Calculations on the reaction MoO2(acac)2 → C10H13MoO6* + H* (by C-H scission; MoO2(acac)2 = bis(acetylacetonato)dioxomolybdenum) at a full inhibitor layer of (dimethylamino)trimethylsilane (bound by SiMe3(NMe2) → SiC5H14N* + ½ H2; 2.0 per nm²) on clean molybdenum (110) surface (1.54 nm² supercell, gas pressure 10 Pa) with transition-state theory on rev-vdW-DF2//r2SCAN+rVV10 (remark: not checked against measurements; a higher saddle may lie on the way; an unconfirmed saddle; the inhibitors move aside, over an unknown barrier; with estimated vibrations) yield a log10(r_net / s⁻¹) per site at 150 °C, competing reactions neglected of 4.2, a log10(r_net / s⁻¹) per site at 250 °C, competing reactions neglected of 4.1 and a log10(r_net / s⁻¹) per site at 350 °C, competing reactions neglected of 4.1.
Calculations on a Zr substitutional on Si in alpha-trisilicon tetranitride [P31c] (Wyckoff position 6c, coordinated by 4 N at an average distance of 1.74 Å) with r²SCAN (remark: this charge state isn't settled) yield a d_min(Zr–N), q = +1 of 1.99 Å and a distance of the Zr atom from the lattice site, charge +1 of 0.15 Å.
Calculations on the band of the O-H stretch of hydrogen-bonded OH bonded to Si (the higher in wavenumber of 2 such; one mode per cell) at the reacting site after the step O-H* + SiH3(NiPr2) → O-SiH3* + HNiPr2 on amorphous SiO2 with 4.1 OH per nm² (1.5 nm² cell) with GGA-PBEsol (remark: not checked against measurements; one small patch, and a learned potential made the glass; the product may have lower forms; rough, from few k-points) yield an IR intensity per cell summed over both in-plane directions of 860 km/mol.
Calculations on a pair of neutral Si and Os atoms in vacuum (spin-polarized (unrestricted), lowest state found) with scalar-relativistic r2SCAN yield a net number of unpaired spins at a separation of 0.6 Å of 2, a net number of unpaired spins at a separation of 0.7 Å of 2, a net number of unpaired spins at a separation of 0.8 Å of 2, a net number of unpaired spins at a separation of 0.9 Å of 0.00, a net number of unpaired spins at a separation of 1 Å of 0.00 and a net number of unpaired spins at a separation of 1.1 Å of 0.00.
Calculations on the band of the antisymmetric Si-C stretch of CH3 bonded to Si (mixed with the rock of CH3 bonded to Si; one mode per cell) at the reacting site after the step O-H* + SiMe3(NMe2) → O-SiMe3* + HNMe2 on hydroxylated monoclinic ZrO2(-111), with 4.5 bridging OH per nm² (1.3 nm² cell) with rev-vdW-DF2 (remark: not checked against measurements; the product may have lower forms) yield an IR intensity per cell with the field normal to the surface of 0.0 km/mol.
Calculations on the gas-phase dissociative ionization e⁻ + nPrSH → C2H5⁺ + CH2SH + 2 e⁻ (parent molecule: 1-propanethiol) with PBE0-D3(BJ)//ωB97X-D3(BJ) (remark: not checked against measurements) yield a 0 K thermochemical limit for the reaction of 11.52 eV.
Calculations on a N substitutional on O next to a H interstitial in ZnO (zinc monoxide) (charge 0, Cs symmetry, local vibrational mode: the highest of 3, mainly a stretch of N-H) with HSE06 at r2SCAN's lattice yield a harmonic vibrational wavenumber of 3363 cm⁻¹.
Calculations on TiBr₄* + H* → TiBr₃* + HBr* on the Si-terminated C49-TiSi₂(021) surface (lattice parameters a < c < b) with harmonic transition-state theory on optB88-vdW//rev-vdW-DF2 (remark: the same calculation in rev-vdW-DF2 missed its lab check on barriers; probably too high; only an estimate, as no saddle converged) yield a common logarithm of the rate constant of the forward reaction in s⁻¹ per site, at 200 °C and unit coverages of 6.4, a common logarithm of the rate constant of the forward reaction in s⁻¹ per site, at 300 °C and unit coverages of 7.9 and a common logarithm of the rate constant of the forward reaction in s⁻¹ per site, at 400 °C and unit coverages of 8.9.
Calculations on gaseous FeCp(OH) (name: (cyclopentadienyl)(hydroxo)iron) with binary-encounter-Bethe (BEB) theory on Hartree-Fock orbitals with an ωB97M-V threshold (remark: not checked against measurements; its ionization threshold is unsure; Hartree-Fock's electronic state may differ from DFT's) yield a maximum total electron ionization cross section σ_max of 15.2 Å² and an electron energy at the peak of the ionisation cross section of 82 eV.
With LAK on r2SCAN geometries, we obtain for a Ga atom (neighbours O at 1.85, 1.93, 1.93, 1.96 and 2.09 Å; nearest metal Zn at 3.04 Å; 2.68 Å from the defect) at interstitial H (charge +1; as a hydroxyl; nearest metals In at 2.5 Å, Ga at 2.6 Å, Ga at 2.7 Å, Zn at 2.7 Å and In at 3.0 Å) in amorphous InGaZnO₄ (remark: such values missed their lab check; a learned potential made the glass) a ⁷¹Ga quadrupole coupling C_Q (eQV_zz/h) of 17.5 MHz and a quadrupolar asymmetry parameter η_Q of 0.36.
With ωB97M-V//ωB97X-D3(BJ), we obtain for the gas-phase unimolecular decomposition of the SiCl₂BrI cation to SiCl₂I + Br⁺ (remark: not checked against measurements) a D(0 K) of 5.72 eV.
Calculations on the gas-phase dissociative ionization e⁻ + SiF(SH) → SiF + SH⁺ + 2 e⁻ with PBE0-D3(BJ)//ωB97X-D3(BJ) (remark: not checked against measurements) yield a 0 K thermochemical limit for the reaction of 14.08 eV.
With HSE, we obtain for interstitial O in amorphous In-Ga-Zn oxide (In:Ga:Zn = 2:1:1) (at a site where it rests at charge 0 as a peroxide ion, with O bonded to In at 2.25 Å, In at 2.34 Å, and O bonded to In at 2.23 Å, In at 2.29 Å, In at 2.30 Å) (remark: a learned potential made the glass; not checked against measurements, and a related check on crystals missed; a single hole may be bound too weakly; one site in one model; a lower form of another sort isn't counted) a correlation energy U of -0.81 eV.
With HSE, we obtain for a H interstitial in zincblende zinc monosulfide (most stable configuration of each charge state) (remark: not checked against measurements) a thermodynamic transition level ε(+1/-1) relative to the valence band maximum at a hydrostatic volumetric strain of -1.5% of 2.218 eV, a thermodynamic transition level ε(+1/-1) relative to the valence band maximum at a hydrostatic volumetric strain of +1.5% of 2.292 eV, a (+1/-1) transition level above the valence band maximum under +2% biaxial (001) in-plane strain, for the lowest-energy orientation of 2.209 eV, an ε(+1/-1) − E_VBM for the lowest-energy orientation under [110] uniaxial stress at -1% strain of 2.202 eV and an ε(+1/-1) − E_VBM for the lowest-energy orientation under [110] uniaxial stress at +1% strain of 2.243 eV.
With transition-state theory on HSE06-D3(BJ)//r2SCAN+rVV10 with a CCSD(T) cluster correction, we obtain for the etch step (*Si)(*SiH)SiF2 + HF(g) + NH3(g) → (*Si)SiF3 + *SiH2 + NH3(g) (HF breaking the Si-Si chain bond, with NH3 as the proton's relay; once the site has reacted with 1 HF) on H-terminated Si(110) (one H per surface Si atom) (periodic slab with a lateral area of 1.25 nm²) (remark: r2SCAN+rVV10 missed its lab check on barriers) a log10 of the rate constant of crossing the barrier in s⁻¹ (from an intermediate, 25 °C) of 1.5, a log10 of the rate constant of crossing the barrier in s⁻¹ (from an intermediate, 250 °C) of 6.6 and a log10 of the rate constant of crossing the barrier in s⁻¹ (from an intermediate, 600 °C) of 9.4.
Calculations on atomic O adsorbed on fluorinated hexagonal La2O3(0001), with 15.0 F per nm² (θ = 0.83 nm⁻²) with r2SCAN+rVV10 (remark: the clean slab may have lower forms; one of several forms of this termination; the surface is metastable, as it has a lower form; a bond of the surface opens) yield a distortion energy of the surface on adsorption of 1.37 eV, an interaction term of the adsorption energy, with adsorbate and surface in their deformed geometries of -4.22 eV, a nonlocal vdW term of the adsorption energy of -0.09 eV, a change in zero-point energy upon adsorption of 0.08 eV and an ω_max of the adsorbate (harmonic) of 879 cm⁻¹.
With r2SCAN ΔSCF, we obtain for an aluminum–nitrogen divacancy in AlN (aluminium nitride) (charge -2, atom: Al with 4 N at 1.78 to 1.92 Å, 3.1 Å from the defect) (remark: such values missed their lab check, which had only other elements) an Al 2p binding energy shift with respect to the pristine bulk of -1.39 eV, an initial-state term of ΔE_B(Al 2p) (defective minus perfect crystal) of -1.37 eV and a final-state term of the Al 2p CLS (referenced to the defect-free bulk) of -0.02 eV.
With r2SCAN+rVV10, we obtain for the reaction aniline → NHPh* + H* (by N-H scission) on clean NiAl(110) (lateral cell area: 0.92 nm²) (remark: this method missed its lab check on barriers) a reaction barrier from the adsorbed state of 1.08 eV and a TS energy relative to separated reactants of -0.02 eV.
Calculations on an O atom (bonded to 1 Ga and 2 Zn; to 1 Ga and 3 Zn without the defect; 2.60 Å from the defect) at an O vacancy (charge +2; the missing O was bonded to 1 In, 1 Ga and 2 Zn; nearest metals Zn at 2.0 Å, Zn at 2.3 Å, In at 2.6 Å, Ga at 2.6 Å and In at 3.3 Å) in amorphous indium gallium zinc oxide with an atomic ratio of In:Ga:Zn = 3:1:2 with HSE06 on r2SCAN geometries (remark: such values missed their lab check; a learned potential made the glass; the sign means little, as η is near 1) yield a C_Q (e²qQ/h) of ¹⁷O of -4.37 MHz.
With r2SCAN+rVV10, we obtain for pyrrole adsorbed on bare RuO2(110) (not dissociated, surface concentration 0.85E14 cm-2) (remark: the slab's magnetism is unchecked; the slab's magnetism is probably much exaggerated) a total Bader charge summed over the adsorbate atoms, net of nuclear charge of 1.23 e, a ΔΦ of -1.35 eV and a modulus of the adsorbate's Hirshfeld-projected spin magnetic moment of 0.00 Bohr magnetons.
Calculations on L10 TiGa [P4/mmm] ((101) top surface, current in that plane and perpendicular to [010], single crystal with fully diffuse surfaces) with r2SCAN + a Boltzmann size-effect model (remark: not checked against measurements; its bulk resistivity comes from a calculation that missed its lab check) yield a thin-film resistivity at 295 K and 5 nm thickness of 34.4 μΩ-cm, a thin-film resistivity at 295 K and 10 nm thickness of 27.5 μΩ-cm and a thin-film resistivity at 295 K and 20 nm thickness of 23.9 μΩ-cm.
Calculations on Mg on Ga's site at the intrinsic stacking fault on (111) in GaSb [F-43m] (charge -1) with r²SCAN (remark: not checked against measurements) yield a dopant segregation energy at the site closest to the fault plane, taken from the side of the polar fault with the lower dopant energy, negative values meaning segregation is favored of -0.027 eV.
Calculations on Asᵢ diffusion in GaP (gallium monophosphide) (path: the lowest for long-range travel, charge -1) with r²SCAN (remark: a rival form or path lies close; not checked against measurements) yield a lowest eigenvalue of the saddle-point elastic dipole tensor relative to the orientation-averaged ground state (positive for lattice expansion) of -10.0 eV, an intermediate principal value of the saddle-point elastic dipole tensor relative to the orientation-averaged ground state (positive = expansive) of 4.4 eV and a ΔP_max, largest principal elastic dipole of the transition state after subtracting the orientation-averaged ground-state dipole (positive for dilatation of the crystal) of 4.5 eV.
Calculations on the reaction Cu(iPr-amd)* → Cu* + iPr-amd* on Al-terminated θ-CuAl2(001) precovered with 21.9 Cu per nm² (1.83 nm² cell, iPr-amd: N,N'-diisopropylacetamidinate) with harmonic transition-state theory on r2SCAN+rVV10//rev-vdW-DF2 (remark: the same calculation in rev-vdW-DF2 missed its lab check on clean surfaces' barriers; the saddle has no imaginary mode on a rigid slab; the surface itself rearranges; counts from the reactant's rearranged layer; the layer is metastable; may be too fast, as any rise to the separated fragments isn't counted) yield a log10 of the reaction probability per gas-surface collision at 300 °C of 0.0.
Calculations on gaseous PtF6 (name: platinum hexafluoride) with binary-encounter-Bethe (BEB) theory on Hartree-Fock orbitals with an ωB97M-V threshold (remark: not checked against measurements; its ionization threshold is unsure; Hartree-Fock's electronic state may differ from DFT's) yield an ionization rate constant K_iz for Maxwellian electrons at T_e = 2 eV of 5.8e-18 m³/s, an ionization rate constant K_iz for Maxwellian electrons at T_e = 3 eV of 1.4e-16 m³/s, an ionization rate constant K_iz for Maxwellian electrons at T_e = 5 eV of 2.4e-15 m³/s and an ionization rate constant K_iz for Maxwellian electrons at T_e = 10 eV of 2.6e-14 m³/s.
Calculations on an unsupported 1.11-nm-thick nanosheet with (001) faces, made of NiSi (nickel monosilicide) [Pnma] (16 atomic layers, Si termination top and bottom, bulk-truncated d_12(Si–Ni) = 0.59 Å, 300 K, I ∥ [010], site-projected within atomic spheres) with r²SCAN yield a layer-resolved ballistic conductance fraction (layer 1 from the top, Si plane) of 5.0 %, a layer-resolved ballistic conductance fraction (layer 2 from the top, Ni plane) of 12.2 %, a layer-resolved ballistic conductance fraction (layer 3 from the top, Ni plane) of 10.4 %, a layer-resolved ballistic conductance fraction (layer 4 from the top, Si plane) of 2.1 %, a layer-resolved ballistic conductance fraction (layer 5 from the top, Si plane) of 2.0 % and a layer-resolved ballistic conductance fraction (layer 6 from the top, Ni plane) of 8.3 %.
Calculations on Al_Ga+F near the a-SiO₂/a-InGaZnO₄ interface (model 2) (in the amorphous InGaZnO₄, 2.3 Å away from interface 1) with HSE (remark: one site in one model; shallow levels aren't counted; the passivant doesn't stay bonded at the defect; includes a wider rearrangement of the stack; its depth differs with its charge) yield a q(E_F = E_VBM), a-InGaZnO₄ of 2 e and a stable charge q with the Fermi energy at the amorphous InGaZnO₄ conduction-band edge of -1 e.
Calculations on the reaction O(surface) + F2(g) → 2 F(surface) + 1/2 O2(g) on initially pristine α-Al₂O₃(0001) after substitution of 2 F for each of 0.7 O atoms per nm² (lateral cell area of 1.37 nm²) with HSE06//r2SCAN+rVV10 (remark: not checked against measurements) yield an average reaction energy from zero to this coverage of -5.63 eV.
Calculations on the reaction Co(iPr-amd)* → Co(CH3CH(CH3)NC(CH2)NCH(CH3)CH3)* + H* on Si-terminated CoSi2(111) (iPr-amd: N,N'-diisopropylacetamidinate) with RPBE//rev-vdW-DF2 (remark: this method puts whole depositions too far uphill) yield a surface reaction energy ΔE, each adsorbate in its own cell of 1.31 eV.
Calculations on anatase (TiO₂)_8 containing 2 substitutional Si at Ti positions (C2/m, one SQS, σ_ij = 0, ideal anatase frame with a ≤ b) with LDA (remark: the same calculation in r2SCAN+rVV10 missed its lab check) yield a soft TO mode frequency for E ∥ a of 180 cm⁻¹, a b-axis soft-mode frequency of 224 cm⁻¹, a polar soft-mode frequency ω_SM along c of 224 cm⁻¹, a proportion of the ionic dielectric response along a arising from the soft phonon of 0.19, a b-axis soft-mode contribution normalized to the b-axis ionic dielectric constant of 0.25 and a relative weight of the soft mode in the phonon part of the permittivity (E ∥ c) of 0.21.
With RPBE + transition-state theory with r2SCAN vibrations, we obtain for a native Al interstitial in Al₈Mo₃ intermetallic [C2/m] (unit cell angle β = 101°) (remark: the same calculation in r2SCAN missed its lab check on diffusion in compounds; the path runs obliquely to this direction) a log10 D_d ∥ c (defect diffusivity in cm²/s, T = 300 °C) of -13.8.
With HSE, we obtain for an adatom of O on free-standing monolayer 1T-PtS2 (remark: such sites, shapes and spins missed their lab check) an overall spin moment when the charge is +1 of 1 Bohr magnetons, a shortest O–S bond length, charge state +1 of 1.46 Å, an elevation of the oxygen atom above the sheet's outer plane of atoms with charge +1 of 1.39 Å, a net Bader charge of O in the +1 charge state of -1.16 e, an overall spin moment when the charge is 0 of 0.0 Bohr magnetons and a shortest O–S bond length, charge state 0 of 1.46 Å.